Compound; Space group; Case; Functional; Result
Si13C3; Pm, monoclinic; neutral Si-site vacancy (site 4 of 13), calculated in a cell of 32 atoms; DFT (PBE); electronic density of states near the Fermi level (within about 0.4 eV) 0.170 states/eV per atom
In2GaSb3; P3m1, trigonal; neutral Sb-site vacancy (next to 1 Ga and 3 In), calculated in a cell of 24 atoms; r²SCAN+SOC; electronic density of states near the Fermi level (within about 0.4 eV) 0.121 states/eV per atom
MoN; P63/mmc, hexagonal; neutral Mo-site vacancy (site 2 of 2), -1% biaxial strain in the (0001) plane, 32-atom supercell; DFT (PBE); electronic density of states near the Fermi level (within about 0.4 eV) 0.405 states/eV per atom
HfWTi2O8; Cmm2, orthorhombic; neutral Hf on the Ti site (site 1 of 2), calculated in a cell of 24 atoms; optB88-vdW; "electronic density of states near the Fermi level (within about 0.4 eV) 0.395 states/eV per atom; spin polarisation in the vicinity of the Fermi level 31.47 %; total spin moment ms of the cell 1.894 Bohr magnetons; largest local magnetic moment (spin contribution) 0.555 Bohr magnetons"
ordered Si0.5Ge0.375Sn0.125; P3m1, trigonal; neutral Ge on the Si site (next to 1 Ge and 3 Sn), calculated in a cell of 32 atoms; DFT (PBE); electronic density of states near the Fermi level (within about 0.4 eV) 0.080 states/eV per atom
Ti5CN4; R-3m; neutral N-on-C antisite, 40-atom cell; DFT (PBEsol); electronic density of states near the Fermi level (within about 0.4 eV) 0.383 states/eV per atom
WC-type WN; -; Mo-on-W substitution, 5.56% Mo doping; DFT (LDA); electronic density of states near the Fermi level (within about 0.4 eV) 0.503 states/eV per atom
A15 Mo3Os; -; Ru-on-Os substitution, 1/8 substitution; DFT (PBEsol); electronic density of states near the Fermi level (within about 0.4 eV) 0.968 states/eV per atom